Computed values

Q: What does PBEsol give for a sheet of GeAs?
A: The ionization energy is 5.21 eV.

Q: What does PBEsol give for the (11-20) surface of CuPt-ordered Ga2AsSb in R3m (4.2 Å film)?
A: The ionization energy is 5.06 eV.

Task: estimate the PBE+D3(BJ) result for the (010) AlGa2N3 surface in Imm2 (14.2 Å thick film).
Answer: ionization energy 5.87 eV

Task: estimate the PBE+D3(BJ) result for the (100) surface of Si2CGe in Pmn21 (8.5 Å film).
Answer: ionization energy 4.77 eV

Task: estimate the PBEsol result for the (11-20) surface of Mg2PCl in P-6m2 (9.0 Å film).
Answer: ionization energy 5.03 eV

Task: estimate the PBEsol result for the (11-20) surface of SnSi3C4 in P3m1 (8.0 Å film).
Answer: ionization energy 5.03 eV

Q: What does PBE give for the (11-20) AgClGaSb surface in R3m (6.5 Å thick film)?
A: The ionization energy is 5.30 eV.

Q: What does HSE06@PBE give for a two-dimensional (2D) nanosheet of BiS2SbSe?
A: The ionization energy is 6.11 eV.